Calculated properties

Formula, Functional, ΔE relative to the rutile structure [meV/atom]
PdF2-type magnesium fluoride, LDA, 41.62